Crystal & Space group & System & measured & Functional & Remark & Result \\
\hline
H-type lanthanum disilicate & P-1 & La-site Lu (Lu_{La}) (site 1 of 4), 1 in 8 & - & HSE06 & - & substitution energy 0.8 eV \\
monoclinic NiSb7Te6 & Cm & far pair & - & r²SCAN & doubtful: it includes the strain energy of another functional's geometry & pair interaction energy (negative = attractive) -0.400 eV \\
HfZrTaS6 & P312 & sheet, 1 layer & - & r2SCAN+D3(BJ) & - & ⟨d_NN⟩ 2.492 Å; thickness excluding van der Waals radii 2.951 Å; length of lattice vector a 6.148 Å \\
rhombohedral aluminum nitride (AlN) & R3m & N-site C (C_{N}) (site 2 of 5), 1 in 35 & undoped AlN (wurtzite, P63mc): band gap = 6.2 eV (300 K, direct) & PBEsol & - & calculated widest DOS gap near the Fermi level E_F 2.975 eV; calculated ε(lowest unoccupied) − ε(highest occupied) 0.206 eV \\
rhombohedral YSc2Pd4In & R-3m & Y-site Hf (Hf_{Y}), 1 in 4 & - & r²SCAN & - & substitution energy 0.1 eV \\
rhombohedral Ti2GaC(11-20) surface & R3m & 7.6 Å film & - & PET-OMAD-S (machine-learned potential) & - & surface formation energy 2.4 J m-2 \\
α-yttrium trialuminide & - & Al-site Ga (Ga_{Al}), 1 in 18 & - & SevenNet-l3i5 (machine-learned potential) & - & substitution energy -0.4 eV \\
monoclinic Sc10Sb5As3Se2 & Pm & - & - & r²SCAN & - & mean atomic volume 23 A^3/atom \\
rhombohedral CaAgF3(11-20) surface & R3c & 11.9 Å film & - & HSE06 & - & VBM depth below vacuum 7.1 eV \\
monoclinic MgAu2O4 & C2/c & neutral Mg vacancy (V_{Mg}), 28-atom cell & - & r2SCAN+D4 & - & M_tot per cell 1.998 μ_B; largest local magnetic moment (spin contribution) 0.414 μ_B \\
CaPd4In2 & - & (100) film, about 8 Å thick (on the ordered crystal's own axes), with Ga for the outermost In & - & LDA & - & work function φ 4.5 eV \\
triclinic In2NAs & P1 & neutral F interstitial (F_{i}), 24-atom cell, from the pure elements & - & PBEsol+D3 & doubtful: it includes the strain energy of another functional's geometry & ΔE_f -2.6 eV \\
tetragonal UIr2Si2 & I4/mmm & U-site Hf (Hf_{U}), 1 in 6 & - & r²SCAN & doubtful: it includes the strain energy of another functional's geometry & substitution energy 0.4 eV \\
B-Ta2O5 & C2/c & Ga substituting for Ta, 12.5% Ga & undoped Ta2O5 (phase not stated): band gap = 4.0 eV & PBEsol & doubtful & calculated widest DOS gap near the Fermi level E_F 2.743 eV \\
tetragonal ditantalum silicide (Ta2Si) & I4/mcm & Si-site In (In_{Si}), 12.5% In & - & PBEsol & - & D(E) averaged from about 0.4 eV below to about 0.4 eV above E_F 0.603 states/eV per atom \\
orthorhombic La2Au3Ag & Fmmm & Au-site In (In_{Au}) (site 1 of 2), 1 in 18 & - & PET-OMAD-S (machine-learned potential) & doubtful: it relaxed to a cell whose proportions differ from the given one's by over 8% & substitution energy 0.0 eV \\